{"compound": "one additional N atom incorporated in an amorphous WN matrix", "system": "before zero-point correction, for one supercell, atom in its lowest-energy position 2.00 Å, 2.05 Å, 2.06 Å and 2.15 Å from four nearby W atoms", "method": "DFT (r2SCAN)", "remark": "not checked against measurements; a learned potential made the glass", "solution energy per atom at the most stable site relative to N2 gas [eV]": -0.57}
{"compound": "an extra F atom in amorphous Ta2N", "system": "in one cell, at the most stable site, with nearby atoms Ta 2.14, Ta 2.16, Ta 2.21 Å away, without zero-point energy", "method": "DFT (r2SCAN)", "remark": "not checked against measurements; a cell of the glass isn't fully settled; a most stable site has a host atom moved to another place, and a lower one may have been missed; a learned potential made the glass", "solution energy per atom at the most stable site relative to F2 gas [eV]": -4.34}
{"compound": "one additional C atom incorporated in an amorphous TaN matrix", "system": "in one cell, at the most stable site, with nearby atoms Ta 2.15, Ta 2.17, Ta 2.18, Ta 2.20, Ta 2.22, Ta 2.35 Å away, without zero-point energy", "method": "PBEsol on rescaled r2SCAN geometries", "remark": "not checked against measurements; a learned potential made the glass", "solution energy at the most stable site (per atom, from diamond) [eV]": -0.63}
{"compound": "one additional O atom incorporated in an amorphous W2N matrix", "system": "average over simulation cells, zero-point energy not included", "method": "RPBE on rescaled r2SCAN geometries", "remark": "not checked against measurements; a cell of the glass isn't fully settled; a learned potential made the glass", "dissolution energy per atom from gaseous triplet O2 at the most stable site [eV]": -2.42}
{"compound": "one additional H atom incorporated in an amorphous Cu50Zr50 matrix", "system": "before zero-point correction, for one supercell, atom in its lowest-energy position 2.02 Å, 2.05 Å, 2.07 Å and 2.08 Å from four nearby Zr atoms", "method": "RPBE on rescaled r2SCAN geometries", "remark": "the same calculation in r2SCAN missed its lab check on diffusion barriers; a learned potential made the glass", "solution energy per atom at the most stable site relative to H2 gas [eV]": -0.69}
{"compound": "one additional C atom incorporated in an amorphous Ta2N matrix", "system": "in one cell, at the most stable site, with nearby atoms Ta 2.11, Ta 2.17, Ta 2.21, Ta 2.28, Ta 2.33, Ta 2.51 Å away, without zero-point energy", "method": "PBEsol on rescaled r2SCAN geometries", "remark": "not checked against measurements; a learned potential made the glass", "solution energy at the most stable site (per atom, from diamond) [eV]": -1.60}
{"compound": "one additional O atom incorporated in an amorphous Ta50Si20N30 matrix", "system": "before zero-point correction, for one supercell, atom in its lowest-energy position 2.04 Å, 2.13 Å, 2.22 Å and 2.43 Å from four nearby Ta atoms", "method": "PBEsol on rescaled r2SCAN geometries", "remark": "not checked against measurements; the glass itself settled at a site, which makes this unsure; a learned potential made the glass", "dissolution energy per atom from gaseous triplet O2 at the most stable site [eV]": -3.16}
{"compound": "one additional H atom incorporated in an amorphous TiSi matrix", "system": "before zero-point correction, for one supercell, atom in its lowest-energy position 1.84 Å, 1.90 Å, 1.94 Å and 1.96 Å from four nearby Ti atoms", "method": "RPBE on rescaled r2SCAN geometries", "remark": "not checked against measurements; a learned potential made the glass", "solution energy per atom at the most stable site relative to H2 gas [eV]": -0.34}
{"compound": "an extra F atom in amorphous Ta4N5", "system": "mean over cells, without zero-point energy", "method": "PBEsol on rescaled r2SCAN geometries", "remark": "not checked against measurements; a most stable site has a host atom moved to another place, and a lower one may have been missed; a learned potential made the glass", "solution energy per atom at the most stable site relative to F2 gas [eV]": -4.09}
{"compound": "one additional O atom incorporated in an amorphous Al60Ti40 matrix", "system": "average over simulation cells, zero-point energy not included", "method": "PBEsol on rescaled r2SCAN geometries", "remark": "not checked against measurements; a learned potential made the glass", "dissolution energy per atom from gaseous triplet O2 at the most stable site [eV]": -4.84}
{"compound": "one additional H atom incorporated in an amorphous MoN matrix", "system": "average over simulation cells, zero-point energy not included", "method": "PBEsol on rescaled r2SCAN geometries", "remark": "not checked against measurements; a learned potential made the glass", "solution energy per atom at the most stable site relative to H2 gas [eV]": -0.48}
{"compound": "one additional O atom incorporated in an amorphous W36Si14N50 matrix", "system": "average over simulation cells, zero-point energy not included", "method": "PBEsol on rescaled r2SCAN geometries", "remark": "not checked against measurements; a learned potential made the glass", "dissolution energy per atom from gaseous triplet O2 at the most stable site [eV]": -3.88}
{"compound": "one additional O atom incorporated in an amorphous Ru50Ta50 matrix", "system": "in one cell, at the most stable site, with nearby atoms Ta 2.07, Ta 2.11, Ta 2.12, Ta 2.27, Ta 2.29 Å away, without zero-point energy", "method": "PBEsol on rescaled r2SCAN geometries", "remark": "not checked against measurements; a learned potential made the glass", "dissolution energy per atom from gaseous triplet O2 at the most stable site [eV]": -3.31}
{"compound": "an extra C atom in amorphous Ta4N5", "system": "mean over cells, without zero-point energy", "method": "DFT (r2SCAN)", "remark": "not checked against measurements; the glass itself settled at a site, which makes this unsure; a learned potential made the glass", "solution energy at the most stable site (per atom, from diamond) [eV]": 0.11}
{"compound": "an extra F atom in amorphous Ti35Al15N50", "system": "in one cell, at the most stable site, with nearby atoms Al 1.81, Ti 2.05, N 2.52 Å away, without zero-point energy", "method": "RPBE on rescaled r2SCAN geometries", "remark": "not checked against measurements; a most stable site has a host atom moved to another place, and a lower one may have been missed; a learned potential made the glass", "solution energy per atom at the most stable site relative to F2 gas [eV]": -4.08}
{"compound": "one additional O atom incorporated in an amorphous Ta50N32O18 matrix", "system": "before zero-point correction, for one supercell, atom in its lowest-energy position 2.04 Å, 2.14 Å, 2.15 Å and 2.28 Å from four nearby Ta atoms", "method": "DFT (r2SCAN)", "remark": "not checked against measurements; a learned potential made the glass", "dissolution energy per atom from gaseous triplet O2 at the most stable site [eV]": -4.44}